Simulation summary

formula	space group	case	method	remark	result
Ir2MoTi3	Cmmm, orthorhombic	+0.5% equibiaxial strain in (001)	r2SCAN	-	lowest zone-center optical phonon frequency (negative if imaginary) 110.4 1/cm
Li2PbPtSr	I4mm, tetragonal	-	r2SCAN	-	lowest zone-center optical phonon frequency (negative if imaginary) 63.20 1/cm
ordered Cs0.5Rb0.5CdP	P4mm, tetragonal	-	PBEsol	-	lowest zone-center optical phonon frequency (negative if imaginary) 61.83 1/cm; average lattice thermal conductivity at 300 K 2.136 W m-1 K-1; lattice thermal conductivity κ_⊥ (normal to c) at 300 K 2.787 W m-1 K-1; κ_L,c(300 K) 0.836 W m-1 K-1; directionally averaged lattice thermal conductivity at 300 K without isotope scattering 2.159 W m-1 K-1
Co5Ru	P-62m, hexagonal	-	PBEsol	-	lowest zone-center optical phonon frequency (negative if imaginary) 181.2 1/cm
AlLa2Y	P4/mmm, tetragonal	-	PET-OMAD-S (machine-learned potential)	doubtful: it relaxed to a cell whose proportions differ from the given one's by over 8%	lowest zone-center optical phonon frequency (negative if imaginary) -57.45 1/cm
Bi2O2Se	I4/mmm, tetragonal	+1.5% [001]/[110] shear strain	PBEsol	-	lowest zone-center optical phonon frequency (negative if imaginary) 52.27 1/cm
WPtS3Se	P3m1	-	rVV10	-	lowest zone-center optical phonon frequency (negative if imaginary) 28.12 1/cm
ordered Hf0.75Zr0.25O2	P-43m, cubic	-	LDA	-	lowest zone-center optical phonon frequency (negative if imaginary) -88.64 1/cm
InO3Sc	R3c, rhombohedral	-	r2SCAN	-	lowest zone-center optical phonon frequency (negative if imaginary) 145.3 1/cm; average lattice thermal conductivity at 300 K 12.99 W m-1 K-1; lattice thermal conductivity κ_⊥ (normal to c) at 300 K 12.78 W m-1 K-1; κ_L,c(300 K) 13.41 W m-1 K-1; directionally averaged lattice thermal conductivity at 300 K without isotope scattering 13.00 W m-1 K-1
Au5Ta	C2/m, monoclinic	(001)-plane biaxial strain: +3%, cell clamped out of plane	r2SCAN	-	lowest zone-center optical phonon frequency (negative if imaginary) 14.60 1/cm
CsFH	C2/m, monoclinic	under 3 GPa pressure	r2SCAN	-	lowest zone-center optical phonon frequency (negative if imaginary) 33.45 1/cm; relative permittivity ε_r (electronic contribution, averaged over directions) 2.348; static refractive index n(0) averaged over directions 1.532
HgMgSe3Zn	P3m1, trigonal	(11-20)-plane biaxial strain: -3%, cell clamped out of plane	PET-MAD-S 1.6 (machine-learned potential)	-	lowest zone-center optical phonon frequency (negative if imaginary) 21.38 1/cm
Mn3Nb2Sc	P4/mmm, tetragonal	under 8 GPa pressure	PBEsol	-	lowest zone-center optical phonon frequency (negative if imaginary) 88.37 1/cm
ordered Mg0.2Zn0.8Se0.6Te0.4	R3m, rhombohedral	-2% equibiaxial strain in (0001)	r2SCAN	-	lowest zone-center optical phonon frequency (negative if imaginary) 27.41 1/cm
ordered Hg0.5Zn0.5O	I-42d, tetragonal	-	PBEsol	-	lowest zone-center optical phonon frequency (negative if imaginary) 20.15 1/cm
AlNiTa4	I422, tetragonal	-	PBEsol	-	lowest zone-center optical phonon frequency (negative if imaginary) 64.87 1/cm
CdCsLiTe2	I-4m2, tetragonal	-	PBEsol	-	lowest zone-center optical phonon frequency (negative if imaginary) 48.74 1/cm; relative permittivity ε_r (electronic contribution, averaged over directions) 6.173; static refractive index n(0) averaged over directions 2.485
Al3BaMg	I-4m2, tetragonal	-	r2SCAN	-	lowest zone-center optical phonon frequency (negative if imaginary) 110.5 1/cm
AlCdGaSSe3	P1, triclinic	+2% equibiaxial strain in (001)	SevenNet-0 (machine-learned potential)	-	lowest zone-center optical phonon frequency (negative if imaginary) 60.14 1/cm
BaCdPt4	F-43m, cubic	-1% equibiaxial strain in (001)	r2SCAN	-	lowest zone-center optical phonon frequency (negative if imaginary) 58.49 1/cm
CaCl4Na2	C2/m, monoclinic	-	PBEsol	-	lowest zone-center optical phonon frequency (negative if imaginary) 55.94 1/cm; relative permittivity ε_r (electronic contribution, averaged over directions) 2.619; static refractive index n(0) averaged over directions 1.619
ordered AlP0.5Sb0.5	P3m1, trigonal	(0001)-plane biaxial strain: +3%, cell clamped out of plane	PET-OMAD-S (machine-learned potential)	-	lowest zone-center optical phonon frequency (negative if imaginary) 72.75 1/cm
BaAsO3	R3m	-	HSE06	-	lowest zone-center optical phonon frequency (negative if imaginary) -139.7 1/cm
NaSScSe	R3m, rhombohedral	-	SevenNet-l3i5 (machine-learned potential)	-	lowest zone-center optical phonon frequency (negative if imaginary) 78.42 1/cm
O7Si2SnZr	C2, monoclinic	lattice fixed to that of SnZrGe2O7	PBEsol	-	lowest zone-center optical phonon frequency (negative if imaginary) -38.35 1/cm
LiBaSb	P4/nmm	-	PET-MAD-S 1.6 (machine-learned potential)	-	lowest zone-center optical phonon frequency (negative if imaginary) 63.00 1/cm
P2Zn	P-3m1, trigonal	-	LDA	-	lowest zone-center optical phonon frequency (negative if imaginary) 142.4 1/cm
MgSc2Se4	R-3m, rhombohedral	-	LDA	-	lowest zone-center optical phonon frequency (negative if imaginary) 14.44 1/cm
InN2Ti3	P63/mmc, hexagonal	-	PBEsol	-	lowest zone-center optical phonon frequency (negative if imaginary) 62.18 1/cm; ab-plane electron-phonon resistivity at 300 K 63.51 μΩ·cm; phonon-induced electrical resistivity in the c direction at 300 K 64.42 μΩ·cm; e-ph coupling constant 0.545; electronic mean free path at T = 300 K 3.118 nm
Nb2Ni3Co	R-3m	at 2.5 GPa	PBEsol	-	lowest zone-center optical phonon frequency (negative if imaginary) -33.01 1/cm
Cu2HfPt	P4/mmm, tetragonal	-	r2SCAN	-	lowest zone-center optical phonon frequency (negative if imaginary) 83.34 1/cm
Li3Tl	Fm-3m, cubic	+1% equibiaxial strain in (111)	PBEsol	-	lowest zone-center optical phonon frequency (negative if imaginary) 180.3 1/cm